Calculated properties

Calculations on gaseous RhHBrCl(CO)2 with ωB97X-D3(BJ) yield a dipole moment of 0.33 D.
With ωB97X-D3(BJ), we obtain for gaseous IrH2F4 (remark: a species has a lower, rearranged form) a dipole moment of 2.04 D.
With ωB97X-D3(BJ), we obtain for gaseous Rh(CH3C(O)O)(C2H4)2 a dipole moment of 0.66 D.
With ωB97X-D3(BJ), we obtain for gaseous WH(CH3)5 a dipole moment of 1.57 D.